Simulation summary

[r²SCAN] K2Ag2Au (Immm): bulk modulus K = 29 GPa
[r²SCAN] Ti20Ge9Sb3 (Pm): bulk modulus K = 132 GPa
[r²SCAN] Cs4CuCdSnAs (P21/m): bulk modulus K = 13 GPa
[r²SCAN] Cu3TiSc (I4mm, tetragonal): bulk modulus K = 122 GPa
[r2SCAN+rVV10] P2S3 (P2/c): bulk modulus K = 20 GPa
[r²SCAN] TlSbO2 (Cc): bulk modulus K = 12 GPa
[r²SCAN] Ta2H3 (R-3c, rhombohedral): bulk modulus K = 208 GPa
[r²SCAN] zirconium mononitride (ZrN) (P63/mmc, hexagonal): bulk modulus K = 260 GPa [experimental value: ZrN (cubic rocksalt, Fm-3m): bulk modulus = 249 GPa]
[r²SCAN] vanadium diphosphide (VP2) (C2/m, monoclinic): bulk modulus K = 160 GPa
[r²SCAN] ThBiY2O4 (P4/mmm, tetragonal): bulk modulus K = 96 GPa
[r²SCAN] MoTc2C2 (P-6m2): bulk modulus K = 360 GPa
[r²SCAN] Al9Co3Pr2 (Cmcm, orthorhombic): bulk modulus K = 112 GPa